When an O atom (bonded to 3 In; 3.27 Å from the defect) at interstitial H (charge -1; as H on metal; nearest metals Zn at 1.6 Å, Ga at 2.0 Å, Zn at 3.0 Å, Zn at 3.1 Å and In at 3.2 Å) in low-density a-InGaZnO4 model with ρ = 5.53 g·cm⁻³ is calculated with r²SCAN (remark: not checked against measurements; a learned potential made the glass; usually not the lowest form at this charge; without the cell's charged background, about 0.2 eV higher per unit of positive charge; with the core hole its sign may differ), the initial-state O 1s binding-energy shift (relative to its element's mean in the defect-free film) is -0.37 eV and the initial-state O 1s binding-energy shift (relative to the same atom without the defect) is -0.12 eV.